Within r2SCAN, Mn₂Co₄SbAs in R-3m, #166 is found to have an atomic volume of 12.6 Å³/atom. Within PBE, Mg₂VB₆ in P6/mmm, #191 is found to have a formation energy per atom of -0.32 eV atom⁻¹. VO₂ in P4₂/nmc, #137 was studied in PBE, where its crystal density equals 3.21 g/cm³, its ΔE vs. competing phases equals 168 meV atom⁻¹, its cohesive energy E_c equals 6.08 eV atom⁻¹ and its total DOS at the Fermi energy equals 0.49 per eV per atom. Measurements on VO2 (P21/c) find a cohesive energy of 5.96 eV per atom (heats of formation). Measurements on VO2 (monoclinic, P21/c) find a density of 4.65 g/cm³ (X-ray density). Hg₃TaF₆ in P-31m, #162 was studied in r²SCAN+rVV10, where its net spin moment equals 0.00 μB/atom. Within r2SCAN, LaB₂N₃ in P6/mmm, #191 is found to have an atomic volume of 11.4 Å³/atom. Within r2SCAN, LiCa₄Ge₂Si in I4/mcm, #140 is found to have a formation energy per atom of -0.57 eV atom⁻¹. Within r2SCAN, LiPdIrF₆ in P-31c, #163 is found to have a net spin moment of 0.00 μB/atom. Within r2SCAN, NaHfI₅ in Pnna, #52 is found to have a computed bandgap energy of 2.29 eV. Within a learned potential, on a structure that the potential relaxed and DFT didn't, Pb₂MnVO₆ in P2₁/m, #11 is found to have a MLIP-relaxed volume (no DFT relaxation) of 14.59 Å³/atom, a MLFF formation energy E_form of the MLFF-optimised structure without DFT re-optimisation of -1.875 eV atom⁻¹ and a machine-learned force field energy above the hull of competing phases (MLFF-optimised geometry, not optimised by DFT) of -3 meV atom⁻¹. Within r2SCAN, elpasolite K₂NaInF₆ is found to have a r2SCAN electronic dielectric constant of 2.00. Within r2SCAN, chalcopyrite BeSnAs₂ is found to have a formation energy per atom of -0.25 eV atom⁻¹. Pd₅In₄ in I4/mmm, #139 was studied in r2SCAN, where its formation energy per atom equals -0.55 eV atom⁻¹.